Formula, Space group, System, Functional, Remark, Surface energy [J/m²]
Y4PdCu2Zn, "R-3m, no. 166", "(11-20) surface, 12.2-Å-thick slab", PBEsol, -, 1.20
TaFeGe, "P-62m, no. 189", "(10-10) surface, 5.4-Å-thick slab", PBEsol, -, 2.88
YScZnIn, "F-43m, no. 216", "(110) surface, 10.0-Å-thick slab", r²SCAN+rVV10, -, 1.29
HfTiBi, "Pnma, no. 62", "(001) surface, 9.1-Å-thick slab", PBEsol, -, 1.37
ordered Cs0.5K0.5C, "Pnma, no. 62", "(010) surface, 11.7-Å-thick slab", SG4, doubtful: it includes the strain energy of another functional's geometry, 0.22
HgAsP, "R3m, no. 160", "(11-20) surface, 5.1-Å-thick slab", LDA, doubtful: it includes the strain energy of another functional's geometry, 0.46
Pt4Cu5, I4/mmm, "(100) surface, 11.8 Å film", r2SCAN, -, 2.00
Nb2W5, "R-3m, no. 166", "(10-11) surface, 7.6-Å-thick slab", r2SCAN, -, 3.60
Zr6MoRh, "I4/mmm, no. 139", "(100) surface, 4.6-Å-thick slab", HSE06, doubtful: it includes the strain energy of another functional's geometry, 1.58
BaPtIn2, Cmcm, "(110) surface, 8.4 Å film", HSE06, doubtful: it includes the strain energy of another functional's geometry, 0.78
Pd7SnGe2, "I4/mmm, no. 139", "(100) surface, 6.0-Å-thick slab", r2SCAN, -, 1.28
ordered ScAs0.5Sb0.5, "P4/mmm, no. 123", "(110) surface, 11.2-Å-thick slab", r2SCAN, -, 0.57
MnAlB, C2/m, "(010) surface, 4.4 Å film", r²SCAN+rVV10, doubtful: it includes the strain energy of another functional's geometry, 2.30
Ta2MoN3, "P-6m2, no. 187", "(11-20) surface, 5.8-Å-thick slab", HSE06, doubtful: it includes the strain energy of another functional's geometry, 2.81
Sc4ZrRh5, P4/mmm, "(110) surface, 9.0 Å film", MACE-MPA-0 (machine-learned potential), -, 1.46
YPtAg, "Cmcm, no. 63", "(010) surface, 19.0-Å-thick slab", r2SCAN, -, 1.57
Ca2AlGeAs, "P21/m, no. 11", "(010) surface, 8.5-Å-thick slab", SevenNet-0 (machine-learned potential), -, 0.71
TaNi5, C2/m, "(100) surface, 3.8 Å film", optB88-vdW, doubtful: it includes the strain energy of another functional's geometry, 2.84
HfZr4Zn, "P4/mmm, no. 123", "(110) surface, 6.6-Å-thick slab", r2SCAN, -, 1.60
IrNiSi4, "R-3m, no. 166", "(11-20) surface, 5.9-Å-thick slab", r2SCAN, -, 1.49
MgYPt2, "Fm-3m, no. 225", "(110) surface, 4.7-Å-thick slab", PBEsol, -, 1.10
Y5SnSe4, I4/m, "(100) surface, 18.3 Å film", LDA, doubtful: it includes the strain energy of another functional's geometry, 0.94
Po, "Pm-3m, no. 221", "(001) surface, 9.9-Å-thick slab", r²SCAN+SOC, doubtful: it includes the strain energy of another functional's geometry, 0.20
Pd6AuZn2, Fmmm, "(010) surface, 10.9 Å film", vdW-DF3-opt1, doubtful: it includes the strain energy of another functional's geometry, 1.89